| Compound | Symmetry | Case | Functional | Remark | Result | observed |
|---|---|---|---|---|---|---|
| (010) Cs$_2$Cu$_2$SSe surface | Amm2, No. 38 | 5.4 Å film | HSE06 hybrid DFT | - | calculated bandgap 2.25 eV | - |
| TaIrNiZn | I-4m2, No. 119 | - | MS-PBEl | - | electronic DOS in a window of about ±0.4 eV centered on the Fermi energy 0.476 states/eV per atom | - |
| Ru$_2$IrRhCo | C2/c, No. 15 | - | r2SCAN meta-GGA | - | calculated bandgap 0.00 eV | - |
| (10-11) hcp ruthenium surface | P6$_3$/mmc, No. 194 | 10.2 Å film | DFT-LDA | - | WF 5.30 eV | Ru (P63/mmc): work function 4.6 eV (polycrystal) |
| In$_6$N$_4$PAs | P3m1, No. 156 | oxygen replacing nitrogen (ON) (site 3 of 4), 1 in 12 | r2SCAN meta-GGA | doubtful | total spin moment per cell 0.000 Bohr magnetons; maximum atom-resolved spin moment 0.000 Bohr magnetons | - |
| TiCu$_2$Al | P4mm, No. 99 | neutral vacancy on the aluminum sublattice (VAl) (site 1 of 3), 48-atom cell, from the pure elements | SOGGA | doubtful: it includes the strain energy of another functional's geometry | energy of formation 2.38 eV | - |
| Pt4Cu2Al9 | P3m1 | In substituting for Al (site 6 of 9), 1 in 27 | HSE06 hybrid DFT | - | electronic DOS in a window of about ±0.4 eV centered on the Fermi energy 0.162 states/eV per atom | - |
| (010) SrSn$_5$ surface | Immm, No. 71 | 10.4 Å film | r2SCAN meta-GGA | - | mean distance to the closest neighbouring atom 3.079 Å; extent of the slab's atomic coordinates along the surface normal 10.13 Å; shortest interatomic distance d$_{min}$ 2.967 Å | - |
| MgCd$_2$Ga | Cmcm, No. 63 | - | PET-OMat-S (machine-learned potential) | doubtful: the cell and its end members may not have kept one structure | ΔE$_{mix}$ vs. Cmcm Mg$_3$Ga and Cmcm Cd$_3$Ga -38.55 meV/atom | - |
| (100) ScNi$_2$Al$_2$ surface | P4/nmm, No. 129 | 5.7 Å film | HSE06 hybrid DFT | - | WF 4.23 eV | - |
| (100) K$_2$MgGeS$_4$ surface | I-42m, No. 121 | 11.4 Å film | DFT (PBEsol) | - | ionisation energy 6.10 eV | - |
| Zr2TaMoC4 | P1 | Nb substituting for Ta, 1 in 4 | PET-OMat-S (machine-learned potential) | - | substitution energy E$_{sub}$ 0.32 eV | - |